[rVV10] zirconium titanium sulfide (Zr3Ti2S10) [#12], 2D slab, 1-layer slab: electron affinity χ = 5.7 eV
[r2SCAN+D4] Fr5HF4 [I4/m], (001) surface, 12.3 Å film: electron affinity χ = 0.4 eV
[r2SCAN meta-GGA] (10-10)-oriented Zn3S2Te surface [#186], 3.4 Å thick film: electron affinity χ = 3.5 eV
[r2SCAN meta-GGA] SnAt2 [#186], 2D slab, 1-layer slab: electron affinity χ = 3.7 eV
[r2SCAN meta-GGA] cadmium(II) oxide (CdO) [#194], (0001) face, 9.5 Å thick film: electron affinity χ = 4.7 eV
[r2SCAN meta-GGA] cesium hexachlorostannate(IV) (Cs2SnCl6) [#164], (10-10) face, 6.2 Å thick film: electron affinity χ = 3.1 eV
[optB88-vdW] titanium tin platinum selenide (TiSnPt2Se8) [#8], 2D slab, 3-layer-thick film (remark: doubtful: the reference from which the result counts may be unsound): electron affinity χ = 5.1 eV
[SG4] (010)-oriented Lu2S2Te surface [#71], 5.2 Å thick film: electron affinity χ = 3.2 eV
[HSE06 hybrid DFT] Mg2Zn2S3Te [Cm], (010) surface, 8.0 Å film: electron affinity χ = 3.0 eV
[HISS] (001)-oriented γ-manganese dioxide surface [#12], 15.0 Å thick film (remark: not the ground state): electron affinity χ = 6.9 eV; vs expt.: MnO2 (β, P42/mnm): electron affinity = 5.29 eV (pyrolytic, n-type, high vacuum after heat treatment)
[HSE12s] InSiTe3 [#162], 2D slab, 1-layer slab: electron affinity χ = 4.3 eV
[BEEF-vdW] (11-20)-oriented Ga3AlP2Sb2 surface [#160], 10.2 Å thick film: electron affinity χ = 4.4 eV
[r2SCAN+D3(BJ)] gold indium telluride (AuInTe2) [#49], 2D slab, 1-layer slab: electron affinity χ = 3.8 eV
[DFT-LDA] (110)-oriented HfH2Se2 surface [#12], 13.2 Å thick film: electron affinity χ = 5.4 eV
[r2SCAN meta-GGA] CsRbTlSb [Imm2], (010) surface, 12.4 Å film: electron affinity χ = 1.5 eV
[BEEF-vdW] (100)-oriented B2NP surface [#115], 7.2 Å thick film: electron affinity χ = 5.0 eV
[HSE06+D3] Pt2SSe3 [Pm], sheet, 2 layers (remark: doubtful): electron affinity χ = 4.8 eV
[DFT (PBEsol)] CsTl2NbTe4 [I-42m], (100) surface, 20.5 Å film: electron affinity χ = 4.0 eV
[DFT-LDA] Bi2SSe2 [#160], 2D slab, 3-layer-thick film (remark: doubtful): electron affinity χ = 6.3 eV
[BEEF-vdW] zirconium titanium tin selenide (ZrTi2Sn2Se10), neutral Se monovacancy (next to 1 Sn and 2 Ti) in a sheet, cell size N_atoms = 30: electron affinity χ = 5.4 eV
[HSE06 hybrid DFT] CaAuBiSe3 [P21/m], (010) surface, 8.1 Å film: electron affinity χ = 3.6 eV
[HSE06 hybrid DFT] beryllium mercury telluride (BeHg4Te5), (010) surface slab, ca. 9 Å thick, in the ordered crystal's own setting, outermost Te sites occupied by Se: electron affinity χ = 4.3 eV
[r2SCAN meta-GGA] (001)-oriented rocksalt silver(I) chloride surface [#225], 13.6 Å thick film: electron affinity χ = 4.1 eV; vs expt.: AgCl (Fm-3m): electron affinity = 3 eV
[r2SCAN meta-GGA] (11-20)-oriented Ga4AlN2P3 surface [#160], 3.6 Å thick film: electron affinity χ = 3.3 eV